Simulation summary

[M11] monoclinic PbLaAlS₄ in P2₁/m: calculated electronic band gap = 7.68 eV